Simulation summary

Li₂ScBiS₄ (#12) by LDA (remark: doubtful) => average electron effective mass 0.94 m₀
ZrTiSe4 (P2/m), -1.5% biaxial strain in the (100) plane by PBE+D3(BJ) => electronic density of states near the Fermi level (within about 0.2 eV) 0.238 states/eV per atom, E_strain 4.411 meV per atom, average in-plane stress (σxx + σyy)/2 (tensile > 0) -2.013 GPa
VNbO₄ (#4), +1% uniaxial strain along [100] by PBEsol => mean atomic volume 10.8 Å3/atom
Mn3Ga (Pm-3n) by WC (remark: not the ground state; doubtful) => electronic density of states near the Fermi level (within about 0.2 eV) 1.438 states/eV per atom
Cr₃Ge (#223), +2% biaxial strain in the (001) plane, other dimensions held by PBE => mean distance to the closest neighbouring atom 2.382 angstrom, min. Cr–1NN distance 2.292 angstrom, distance from chromium to the furthest atom in its first coordination sphere 2.856 angstrom
TiSnSe₄, two-dimensional (2D) nanosheet, +1.5% biaxial strain in its plane by r2SCAN => electronic density of states near the Fermi level (within about 0.2 eV) 0.196 states/eV per atom, E_strain 4.569 meV per atom, average in-plane stress σ2D (+ tensile, − compressive) 1.152 N/m
Li₂TaSbO₆ (#146) by PET-OMat-S (machine-learned potential) (remark: without LO-TO splitting) => ω_max(Γ) 830 cm⁻¹
RuIrNiCu (#25), -1% uniaxial strain along [100] by PET-OMat-S (machine-learned potential) => mean atomic volume 12.9 Å3/atom
La2CH2 (I-4m2), at 8 GPa by HSE06 => computed energy gap 0.00 eV
CoPd (#12), +1% biaxial strain in the (100) plane by vdW-DF-cx => magnetic moment per atom 1.09 μB/atom; vs measured: unstrained CoPd (Fm-3m): saturation moment per atom 1.16 μB (extrapolated to 0 K and infinite field, magnetic induction)
Pd₄GeSn (#187) by PBEsol => mass density 10.97 g/cc, mean distance to the closest neighbouring atom 2.611 angstrom, cell parameter a 4.401 angstrom, c 5.567 angstrom, avg. NN distance at the Sn site (3 neighbors) 2.541 angstrom
NaLaHf₂O₆ (#121), -1% biaxial strain in the (110) plane by r2SCAN => cell parameter a 5.642 angstrom, c 8.157 angstrom, mass density 7.864 g/cc, mean distance to the closest neighbouring atom 2.143 angstrom, min. O–1NN distance 2.036 angstrom, distance from oxygen to the furthest atom in its first coordination sphere 2.075 angstrom
InMnCl₃ (#160) by PBE (remark: not the ground state) => magnetic moment per atom 1.00 μB/atom
Mn2Ti4O9F2 (C2/m) by PBE+U => max. atomic spin moment ms 4.640 μ_B
FeNiO₂ (#156), -3.6% biaxial strain in the (0001) plane, other dimensions held by SevenNet-0 (machine-learned potential) => E_strain 21.19 meV per atom, average in-plane stress (σxx + σyy)/2 (tensile > 0) -8.670 GPa
RuIr3O8 (R-3) by MACE-MPA-0 (machine-learned potential) => mean atomic volume 10.1 Å3/atom
Zr2CTe (P63/mmc) by r2SCAN => mass density 7.326 g/cc, mean distance to the closest neighbouring atom 2.520 angstrom, cell parameter a 3.564 angstrom, c 13.28 angstrom, avg. NN distance at the Te site (6 neighbors) 2.971 angstrom
ZrSi₂ (#70), on the lattice of TiSi2 by PBEsol => electronic density of states near the Fermi level (within about 0.2 eV) 0.316 states/eV per atom
rock-salt PbTe (Fm-3m), +1% uniaxial strain along [001] by PBE => E_strain 1.093 meV per atom, uniaxial stress σ (positive in tension) 0.983 GPa
Mg₂PH (#187), at 6 GPa by r2SCAN => mean atomic volume 17.5 Å3/atom
TiVO₃ (#161) by PBE => max. atomic spin moment ms 1.478 μ_B
BaSr₃F₈ (#221) by PBE => shear modulus (VRH average) 28.97 GPa, Young's modulus E in the Hill approximation 75.07 GPa, elastic constant C11 106.6 GPa, elastic constant C12 38.54 GPa, elastic constant C44 26.01 GPa
GaB₂N₂P (#8) by rev-vdW-DF2 => E_f -0.40 eV atom⁻¹
WMoO₆ (#35), at 3 GPa by HSE06@PBE => computed energy gap 2.69 eV